First-principles data

crystal & space group & case & method & remark & result \\
\hline
cubic diamond (C) & - & H$_{\mathrm{C}}$ center, charge +1, H relaxed off the site, no free-carrier scattering, 1e20 defects/cm³, 300 K, relaxation-time approximation & r2SCAN + T-matrix and Boltzmann transport & this method missed its lab check on dopants that give free carriers & phonon frequency (below which 50% of the heat is carried) 5.8 THz; phonon mean free path (below which 50% of the heat is carried) 1200 nm \\
BN & F-43m & Ni on B's site, neutral, 3 unpaired electrons, 1e20 defects/cm³, 300 K, relaxation-time approximation & PBEsol (partly with r2SCAN force constants) + T-matrix and Boltzmann transport & the same calculation in r2SCAN missed its lab check; leaves out scattering by the defect's spin or reorientation; from a small supercell, whose images affect the defect strongly & phonon frequency (below which 50% of the heat is carried) 11 THz; phonon mean free path (below which 50% of the heat is carried) 94 nm \\
wurtzite AlN & P63mc & interstitial Ni, charge +2, 2 unpaired electrons, no free-carrier scattering, 1e20 defects/cm³, 300 K, relaxation-time approximation & PBEsol (partly with r2SCAN force constants) + T-matrix and Boltzmann transport & the same calculation in r2SCAN missed its lab check on dopants that give free carriers; the defect's scattering is probably a little low; leaves out scattering by the defect's spin or reorientation & phonon frequency (below which 50% of the heat is carried) 3.2 THz; phonon mean free path (below which 50% of the heat is carried) 380 nm \\
3C-SiC & - & As$_{\mathrm{Si}}$ center, charge +1, no free-carrier scattering, 1e20 defects/cm³, 300 K, relaxation-time approximation & r2SCAN + T-matrix and Boltzmann transport & this method missed its lab check on dopants that give free carriers; the defect's scattering is probably a little low; may not be converged in the phonon mesh & phonon frequency (below which 50% of the heat is carried) 2.9 THz; phonon mean free path (below which 50% of the heat is carried) 980 nm \\
GaP & - & As$_{\mathrm{Ga}}$ center, charge +2, no free-carrier scattering, 1e20 defects/cm³, 300 K, relaxation-time approximation & HSE06 (partly with r2SCAN force constants) + T-matrix and Boltzmann transport & the same calculation in r2SCAN missed its lab check on dopants that give free carriers; the defect's scattering is probably a little low & phonon frequency (below which 50% of the heat is carried) 1.9 THz; phonon mean free path (below which 50% of the heat is carried) 880 nm \\
alpha-Al$_{2}$O$_{3}$ & R$\bar{3}$c, #167 & Fe$_{\mathrm{Al}}$ center, charge +2, 3 unpaired electrons, no free-carrier scattering, 1e20 defects/cm³, 300 K, relaxation-time approximation & r2SCAN + T-matrix and Boltzmann transport & this method missed its lab check on dopants that give free carriers; the defect's scattering is probably a little low; leaves out scattering by the defect's spin or reorientation & phonon frequency (below which 50% of the heat is carried) 4.4 THz; phonon mean free path (below which 50% of the heat is carried) 64 nm \\
monoclinic Ga$_{2}$O$_{3}$ & - & P$_{\mathrm{O}}$ center, threefold (two tetrahedral Ga neighbors) O site, charge +1, P relaxed off the site, no free-carrier scattering, 1e20 defects/cm³, 300 K, relaxation-time approximation & r2SCAN + T-matrix and Boltzmann transport & this method missed its lab check on dopants that give free carriers; the defect's scattering is probably a little low & phonon frequency (below which 50% of the heat is carried) 2.0 THz; phonon mean free path (below which 50% of the heat is carried) 91 nm \\
InP & - & Sc$_{\mathrm{In}}$ center, neutral, 1e20 defects/cm³, 300 K, relaxation-time approximation & HSE06 (partly with r2SCAN force constants) + T-matrix and Boltzmann transport & the same calculation in r2SCAN missed its lab check & phonon frequency (below which 50% of the heat is carried) 1.2 THz; phonon mean free path (below which 50% of the heat is carried) 420 nm \\
InN & - & Ga$_{\mathrm{In}}$ center, neutral, 1e20 defects/cm³, 300 K, relaxation-time approximation & HSE06 (partly with r2SCAN force constants) + T-matrix and Boltzmann transport & the same calculation in r2SCAN missed its lab check & phonon frequency (below which 50% of the heat is carried) 1.9 THz; phonon mean free path (below which 50% of the heat is carried) 420 nm \\
ZnO & - & 300 K, relaxation-time approximation & r2SCAN + Boltzmann transport (3- and 4-phonon and isotope scattering) & - & phonon frequency (below which 10% of the heat is carried) 0.88 THz; phonon frequency (below which 50% of the heat is carried) 2.3 THz; phonon frequency (below which 90% of the heat is carried) 4.8 THz \\
β-Si$_{3}$N$_{4}$ & - & C$_{\mathrm{Si}}$ center, charge -2, C relaxed off the site, no free-carrier scattering, 1e20 defects/cm³, 300 K, relaxation-time approximation & HSE06 (partly with r2SCAN force constants) + T-matrix and Boltzmann transport & the same calculation in r2SCAN missed its lab check on dopants that give free carriers; the defect's scattering is probably a little low; this method makes the pure crystal's conductivity far too high & phonon frequency (below which 50% of the heat is carried) 3.5 THz; phonon mean free path (below which 50% of the heat is carried) 410 nm \\
zinc-blende InAs & F-43m & Y on In's site, neutral, 1e20 defects/cm³, 300 K, relaxation-time approximation & HSE06 (partly with r2SCAN force constants) + T-matrix and Boltzmann transport & the same calculation in r2SCAN missed its lab check & phonon frequency (below which 50% of the heat is carried) 0.98 THz; phonon mean free path (below which 50% of the heat is carried) 300 nm \\
Ge & - & substitutional vanadium atom, charge -1, 2 unpaired electrons, no free-carrier scattering, 1e20 defects/cm³, 300 K, relaxation-time approximation & HSE06 (partly with r2SCAN force constants) + T-matrix and Boltzmann transport & the same calculation in r2SCAN missed its lab check on dopants that give free carriers; leaves out scattering by the defect's spin or reorientation; from a small supercell, whose images affect the defect strongly & phonon frequency (below which 50% of the heat is carried) 1.1 THz; phonon mean free path (below which 50% of the heat is carried) 620 nm \\
zinc-blende GeSi & - & Zn$_{\mathrm{Si}}$ center, ordered model, charge -2, no free-carrier scattering, 1e20 defects/cm³, 300 K, relaxation-time approximation & r2SCAN + T-matrix and Boltzmann transport & this method missed its lab check on dopants that give free carriers; the real, disordered material conducts heat much less well & phonon frequency (below which 50% of the heat is carried) 1.6 THz; phonon mean free path (below which 50% of the heat is carried) 820 nm \\
tetragonal rutile SnO$_{2}$ & - & H$_{\mathrm{O}}$ center, charge +1, no free-carrier scattering, 1e20 defects/cm³, 300 K, relaxation-time approximation & HSE06 (partly with r2SCAN force constants) + T-matrix and Boltzmann transport & the same calculation in r2SCAN missed its lab check on dopants that give free carriers; the defect's scattering is probably a little low & phonon frequency (below which 50% of the heat is carried) 3.4 THz; phonon mean free path (below which 50% of the heat is carried) 38 nm \\
Si & - & Sn$_{\mathrm{Si}}$ center, neutral, 1e20 defects/cm³, 300 K, relaxation-time approximation & HSE06 (partly with r2SCAN force constants) + T-matrix and Boltzmann transport & the same calculation in r2SCAN missed its lab check & phonon frequency (below which 50% of the heat is carried) 1.7 THz; phonon mean free path (below which 50% of the heat is carried) 850 nm \\
MgO & Fm-3m & Cr on Mg's site, charge +1, 3 unpaired electrons, no free-carrier scattering, 1e20 defects/cm³, 300 K, relaxation-time approximation & HSE06 (partly with r2SCAN force constants) + T-matrix and Boltzmann transport & the same calculation in r2SCAN missed its lab check on dopants that give free carriers; the defect's scattering is probably a little low; leaves out scattering by the defect's spin or reorientation & phonon frequency (below which 50% of the heat is carried) 6.1 THz; phonon mean free path (below which 50% of the heat is carried) 39 nm \\
zinc-blende BP & F-43m & interstitial Mg, charge +2, no free-carrier scattering, 1e20 defects/cm³, 300 K, relaxation-time approximation & PBEsol (partly with r2SCAN force constants) + T-matrix and Boltzmann transport & the same calculation in r2SCAN missed its lab check on dopants that give free carriers; from a small supercell, whose images affect the defect strongly & phonon frequency (below which 50% of the heat is carried) 3.7 THz; phonon mean free path (below which 50% of the heat is carried) 880 nm \\
zinc-blende GaAs & F-43m & Ru on Ga's site, charge +1, no free-carrier scattering, 1e20 defects/cm³, 300 K, relaxation-time approximation & PBEsol (partly with r2SCAN force constants) + T-matrix and Boltzmann transport & the same calculation in r2SCAN missed its lab check on dopants that give free carriers; the defect's scattering is probably a little low; from a small supercell, whose images affect the defect strongly & phonon frequency (below which 50% of the heat is carried) 1.5 THz; phonon mean free path (below which 50% of the heat is carried) 250 nm \\
GaN & - & Mn$_{\mathrm{Ga}}$ center, charge -1, 5 unpaired electrons, no free-carrier scattering, 1e20 defects/cm³, 300 K, relaxation-time approximation & PBEsol (partly with r2SCAN force constants) + T-matrix and Boltzmann transport & the same calculation in r2SCAN missed its lab check on dopants that give free carriers; the defect's scattering is probably a little low; leaves out scattering by the defect's spin or reorientation & phonon frequency (below which 50% of the heat is carried) 2.5 THz; phonon mean free path (below which 50% of the heat is carried) 570 nm \\
B3 AlP & - & Cu$_{\mathrm{i}}$ center, charge +1, no free-carrier scattering, 1e20 defects/cm³, 300 K, relaxation-time approximation & PBEsol (partly with r2SCAN force constants) + T-matrix and Boltzmann transport & the same calculation in r2SCAN missed its lab check on dopants that give free carriers; the defect's scattering is probably a little low & phonon frequency (below which 50% of the heat is carried) 2.2 THz; phonon mean free path (below which 50% of the heat is carried) 100 nm \\
zinc-blende AlAs & F-43m & Sb on Al's site, charge +2, no free-carrier scattering, 1e20 defects/cm³, 300 K, relaxation-time approximation & r2SCAN + T-matrix and Boltzmann transport & this method missed its lab check on dopants that give free carriers; the defect's scattering is probably a little low & phonon frequency (below which 50% of the heat is carried) 1.7 THz; phonon mean free path (below which 50% of the heat is carried) 190 nm \\